First-principles data

Task: estimate the PBEsol ΔSCF on r2SCAN+rVV10 geometries result for a C atom (bonded to 3 H and N; one of 8 alike) of intact adsorbed Sn(NMe2)4 on clean Cu(111) surface (adsorbed at an areal density of 0.67/nm²) (remark: not checked against measurements; partly dissociated, with a bond stretched by over 18%; at best metastable, as a reacted form is lower; a charge-transfer final state, so the main line may lie higher).
Answer: vacuum-referenced C 1s binding-energy shift (using the adsorbate-free surface work function) relative to C bonded to 3 H and N in gaseous Sn(NMe2)4 -0.84 eV

Q: What does RPBE ΔSCF on r2SCAN+rVV10 geometries give for a C atom (in C6H5S; bonded to H and 2 C) of reacted PhSH (split into C6H5S (on Ru) and H (on Ru)) on bare Ru(0001) (coverage 0.99 per nm²) (remark: not checked against measurements; other products may be lower)?
A: The core-level C 1s binding-energy shift (relative to C bonded to H and 2 C in gaseous PhSH, C-C 1.39 to 1.40 Å, after adding the adsorbate-free surface's work function) is -0.80 eV.

Task: estimate the PBEsol ΔSCF on r2SCAN+rVV10 geometries result for a C atom (in C3H9ClSbSiTe; bonded to 3 H and Si; one of 3 alike) of the adsorbed product of the step O-SbCl2* + Te(SiMe3)2 → O-SbCl(Te(SiMe3))* + SiMe3Cl (earlier: SbCl3 binds at O-H and loses Cl as HCl) on silanol-terminated SiO2 (α-cristobalite, (101) face) with 4.9 single ≡Si–OH sites per nm² (adsorbed at an areal density of 0.61/nm²) (remark: not checked against measurements; the product may have lower forms; less sure, as electrons probably drifted into a level that the hole pulls down).
Answer: core-level C 1s binding-energy shift (relative to C bonded to 3 H and Si in gaseous Te(SiMe3)2) -0.31 eV

Task: estimate the PBEsol ΔSCF on r2SCAN+rVV10 geometries result for a C atom (in C2H5Zn; bonded to 3 H and C) of the adsorbed product of the step O-H* + ZnEt2 → O-ZnEt* + C2H6 on Ge(100)-(2×1), with one OH and one H on each dimer, and every OH on the same side of the row (coverage 0.78 per nm²) (remark: not checked against measurements; the product may have lower forms).
Answer: core-level C 1s binding-energy shift relative to C bonded to 3 H and C in gaseous ZnEt2 -0.98 eV

Q: What does RPBE ΔSCF on r2SCAN+rVV10 geometries give for a C atom (in CH3; bonded to 3 H, and to Pt of the surface) of the adsorbed product of the step InMe3 → InMe2* + Me* on clean Pt(111) surface (adsorbed at an areal density of 0.94/nm²) (remark: not checked against measurements; the program warned about the relaxation's electronic state; the product may have lower forms)?
A: The chemical shift ΔEb of the C 1s core level, vacuum-referenced by adding the adsorbate-free surface's work function, relative to C bound to 3 H and In in an isolated In(CH3)3 molecule is -0.71 eV.

Task: estimate the RPBE ΔSCF on r2SCAN+rVV10 geometries result for a C atom (in C4H12NSi; bonded to 3 H and N; one of 2 alike) of reacted SiMe2(NMe2)2 (split into C4H12NSi (on Ta), C2H5N (on Ta) and H (on Ta)) on clean Ta(110) surface (adsorbed at an areal density of 0.81/nm²) (remark: not checked against measurements; other products may be lower).
Answer: EB(C 1s) + Φ(adsorbate-free surface) − EB(C 1s, C bonded to 3 H and N in SiMe2(NMe2)2 gas) -0.69 eV

Q: What does HSE06 ΔSCF on r2SCAN+rVV10 geometries give for a C atom (in C6H18N3Zr; bonded to 3 H and N; one of 6 alike) of the adsorbed product of the step O-H* + Zr(NMe2)4 → O-Zr(NMe2)3* + HNMe2 on hydroxylated monoclinic HfO2(-111) surface (2.3 terminal OH/nm², 2.3 bridging OH/nm²) (adsorbed at an areal density of 0.76/nm²) (remark: not checked against measurements; the product may have lower forms)?
A: The C 1s XPS binding-energy shift referenced to the 8-atom mean for C bonded to 3 H and N in gaseous Zr[N(CH3)2]4 is -0.18 eV.

Q: What does r2SCAN ΔSCF on r2SCAN+rVV10 geometries give for a C atom (bonded to H and 2 C, and to Si of the surface) of intact adsorbed RuCp2 on clean C54 TiSi2(001) surface (adsorbed at an areal density of 0.64/nm²) (remark: not checked against measurements; the thin slab distorts; the surface is metastable, as it has a lower form; partly dissociated, with a bond stretched by over 18%; a bond of the surface opens)?
A: The work-function-corrected C 1s BE shift (adsorbate-free surface Φ added) relative to C bonded to H, 2 C and Ru in gas-phase Ru(C5H5)2 is -2.14 eV, the initial-state part of the C 1s shift (relative to C bonded to H, 2 C and Ru in gaseous RuCp2, after adding the adsorbate-free surface's work function) is 0.12 eV and the final-state (screening) part of the C 1s shift (relative to C bonded to H, 2 C and Ru in gaseous RuCp2, after adding the adsorbate-free surface's work function) is -2.26 eV.

Task: estimate the HSE06 ΔSCF on r2SCAN+rVV10 geometries result for a C atom (in C8H24N4Zr; bonded to 3 H and N; one of 8 alike) of reacted Zr(NMe2)4 (split into C4H12F2N2Zr (with F2 from the slab, with no bond to the surface) and 2 × C2H6N (on Si)) on F-covered Si(100)-p(2×1) with all dimers doubly occupied (one F per dimer Si) (adsorbed at an areal density of 0.85/nm²) (remark: not checked against measurements; other products may be lower).
Answer: C 1s XPS binding-energy shift referenced to the 8-atom mean for C bonded to 3 H and N in gaseous Zr[N(CH3)2]4 0.11 eV

Task: estimate the PBEsol ΔSCF on r2SCAN+rVV10 geometries result for a C atom (in C3H7O; bonded to H, O and 2 C) of the adsorbed product of the step Ti(OiPr)4 → Ti(OiPr)3* + OiPr* on bare anatase TiO2(101) (coverage 0.86 per nm²) (remark: not checked against measurements; the product may have lower forms).
Answer: core-level C 1s binding-energy shift (relative to C bonded to H, O and 2 C in gaseous Ti(OiPr)4) -0.11 eV

Task: estimate the PBEsol ΔSCF on r2SCAN+rVV10 geometries result for a C atom (bonded to 3 H and N; one of 10 alike) of intact adsorbed Ta(NMe2)5 on amorphous Al2O3 bearing 7.2 OH groups per square nanometer (adsorbed at an areal density of 0.45/nm²) (remark: not checked against measurements; one small patch, and a learned potential made the glass; the surface is metastable, as it has a lower form; partly dissociated, with a bond stretched by over 18%; at best metastable, as a reacted form is lower; a bond of the surface opens).
Answer: C 1s XPS binding-energy shift relative to C bonded to 3 H and N in gas-phase pentakis(dimethylamino)tantalum -0.41 eV

Task: estimate the PBEsol ΔSCF on r2SCAN+rVV10 geometries result for a C atom (bonded to H and 2 C, and to Zr of the surface; one of 3 alike) of intact adsorbed MgCp2 on bare (-111) surface of monoclinic ZrO2 (adsorbed at an areal density of 0.75/nm²) (remark: not checked against measurements; partly dissociated, with a bond stretched by over 18%).
Answer: ΔEB(C 1s) relative to C bound to H, 2 C and Mg in the free Mg(C5H5)2 molecule -1.02 eV

Q: What does HSE06 ΔSCF on r2SCAN geometries give for an osmium-for-silicon substitution (Os(Si)) in 4H-carborundum (P6_3mc, #186) (4H polytype, charge 0, on the Si site with 4 C at 1.89 to 1.90 Å, atom: C with 3 Si at 1.88 Å and 1 Os at 1.99 Å, 2.0 Å from the defect) (remark: such values missed their lab check)?
A: The carbon 1s core-electron binding energy minus its value at the same site in the defect-free lattice is 0.11 eV and the ΔEB(C 1s) relative to the perfect-crystal C site average is 0.13 eV.

Task: estimate the RPBE ΔSCF on r2SCAN+rVV10 geometries result for a C atom (bonded to 3 H and Si) of intact adsorbed SiMeCl3 on bare Mo(110) (coverage 0.89 per nm²) (remark: not checked against measurements; at best metastable, as a reacted form is lower).
Answer: core-level C 1s binding-energy shift (relative to C bonded to 3 H and Si in gaseous SiMeCl3, after adding the adsorbate-free surface's work function) -1.39 eV

Task: estimate the PBEsol ΔSCF on r2SCAN+rVV10 geometries result for a C atom (in C11H24HfN3; bonded to 3 H and N; one of 6 alike) of reacted HfCp(NMe2)3 (turned into C11H24HfN3 (with H from the slab, on O)) on β-Si3N4(0001) with 6.0 OH and 6.0 NH per nm² (coverage 0.67 per nm²) (remark: not checked against measurements; the surface is metastable, as it has a lower form; other products may be lower).
Answer: ΔBE(C 1s) vs. C bonded to 3 H and 1 N in HfCp(NMe2)3(g) -0.05 eV

Task: estimate the r2SCAN ΔSCF on r2SCAN+rVV10 geometries result for a C atom (in C2H5; bonded to 2 H and C, and to In of the surface) of the adsorbed product of the step ZnEt2 → ZnEt* + Et* on clean InAs(110) (adsorbed at an areal density of 0.64/nm²) (remark: not checked against measurements; the product may have lower forms).
Answer: core-level C 1s binding-energy shift relative to C bonded to 3 H and C in gaseous ZnEt2 -2.40 eV, initial-state part of the C 1s shift (relative to C bonded to 3 H and C in gaseous ZnEt2) 0.38 eV and final-state (screening) part of the C 1s shift relative to C bonded to 3 H and C in gaseous ZnEt2 -2.78 eV

Task: estimate the r2SCAN ΔSCF on r2SCAN+rVV10 geometries result for a C atom (bonded to H, 2 C and Pt; one of 3 alike) of intact adsorbed Pt(MeCp)Me3 on clean Si-Co-Si trilayer-terminated CoSi2(111) (adsorbed at an areal density of 0.91/nm²) (remark: not checked against measurements).
Answer: core-level C 1s binding-energy shift (relative to C bonded to H, 2 C and Pt in gaseous Pt(MeCp)Me3, a mean over 3 such atoms, after adding the adsorbate-free surface's work function) -0.17 eV, initial-state part of the C 1s shift (relative to C bonded to H, 2 C and Pt in gaseous Pt(MeCp)Me3, a mean over 3 such atoms, after adding the adsorbate-free surface's work function) 1.89 eV and final-state (screening) part of the C 1s shift (relative to C bonded to H, 2 C and Pt in gaseous Pt(MeCp)Me3, a mean over 3 such atoms, after adding the adsorbate-free surface's work function) -2.06 eV

Q: What does HSE06 ΔSCF on r2SCAN+rVV10 geometries give for a C atom (bonded to 3 H and C; 2.3 Å above the adsorbate-free surface's top heavy atom; one of 3 alike) of intact adsorbed Hf(NEtMe)4 on bixbyite In2O3 exposing an adsorbate-free (111) plane (adsorbed at an areal density of 0.56/nm²) (remark: not checked against measurements)?
A: The C 1s binding energy shift relative to C bonded to 3 H and one C in gas-phase Hf(NEtMe)4 is -0.23 eV.

Task: estimate the r2SCAN ΔSCF on r2SCAN+rVV10 geometries result for a C atom (in C6H18HfN3; bonded to 3 H and N; one of 6 alike) of the adsorbed product of the step Hf(NMe2)4 → Hf(NMe2)3* + NMe2* on bare wurtzite ZnO(10-10) (coverage 0.75 per nm²) (remark: not checked against measurements; the product may have lower forms).
Answer: core-level C 1s binding-energy shift relative to C bonded to 3 H and N in gaseous Hf(NMe2)4, a mean over 8 such atoms -0.11 eV, initial-state part of the C 1s shift relative to C bonded to 3 H and N in gaseous Hf(NMe2)4, a mean over 8 such atoms 0.94 eV and final-state relaxation contribution to the C 1s BE shift with respect to C bonded to 3 H and N in the gas-phase tetrakis(dimethylamido)hafnium molecule, averaged over 8 such atoms -1.05 eV

Task: estimate the PBEsol ΔSCF on HSE06 geometries result for a C atom (bonded to 1 H at 1.10 Å and 3 Si at 1.85 to 1.88 Å; bonded to the added H; 2.2 Å into the 4H-SiC from the interface) at a Si vacancy with added 2 H (charge -2; 2.2 Å into the 4H-SiC from the interface) in a stack of SiO2-covered 4H-SiC(11-20) (remark: atoms' shifts narrowly missed their lab check; one small model of the interface).
Answer: ΔBE (C 1s, same atom, with defect minus without) -1.14 eV, initial-state term of ΔEB(C 1s) relative to the same atom in the defect-free model -1.41 eV and core-hole screening contribution to the C 1s shift with respect to the same atom in the absence of the defect 0.27 eV

Q: What does RPBE ΔSCF on r2SCAN+rVV10 geometries give for a C atom (bonded to 3 H and N; C-N 1.45 Å) of intact adsorbed Sn(NMe2)4 on distorted, bare (100) slab of cubic TaN (adsorbed at an areal density of 0.65/nm²) (remark: not checked against measurements; the thin slab distorts; the surface is metastable, as it has a lower form; the slab is probably too thin, so it may be 0.4 eV off; at best metastable, as a reacted form is lower; the hole is probably overscreened in this small cell; a charge-transfer final state, so the main line may lie higher)?
A: The vacuum-referenced C 1s binding-energy shift (using the adsorbate-free surface work function) relative to C bonded to 3 H and N in gaseous Sn(NMe2)4 is -1.18 eV.

Task: estimate the PBEsol ΔSCF on r2SCAN geometries result for Be on C's site next to interstitial H in C (Fd-3m) (charge -1, atom: C with 3 C at 1.51 Å and 1 Be at 1.59 Å, 1.6 Å from the defect) (remark: such values missed their lab check; one k-point can split like atoms by about 0.3 eV).
Answer: C 1s binding energy shift with respect to the pristine bulk -3.06 eV

Q: What does r2SCAN ΔSCF on r2SCAN+rVV10 geometries give for a C atom (bonded to 3 H and C; 3.4 Å above the adsorbate-free surface's top heavy atom) of intact adsorbed AlEt3 on bare Co(0001) (coverage 1.19 per nm²) (remark: not checked against measurements; partly dissociated, with a bond stretched by over 18%; at best metastable, as a reacted form is lower)?
A: The core-level C 1s binding-energy shift (relative to C bonded to 3 H and C in gaseous AlEt3, after adding the adsorbate-free surface's work function) is -0.84 eV, the initial-state part of the C 1s shift (relative to C bonded to 3 H and C in gaseous AlEt3, after adding the adsorbate-free surface's work function) is 1.22 eV and the final-state (screening) part of the C 1s shift (relative to C bonded to 3 H and C in gaseous AlEt3, after adding the adsorbate-free surface's work function) is -2.06 eV.

Task: estimate the HSE06 ΔSCF on r2SCAN+rVV10 geometries result for a C atom (bonded to N and 2 C) of intact adsorbed aniline on hydroxylated hexagonal La2O3(0001) surface at a coverage of 10.0 OH nm⁻² (adsorbed at an areal density of 0.83/nm²) (remark: not checked against measurements; one of several forms of this termination; the surface is metastable, as it has a lower form; a bond of the surface opens; a little less sure, as it converged slowly).
Answer: C 1s XPS chemical shift with respect to aniline in the gas phase (C bonded to N and 2 C) -0.96 eV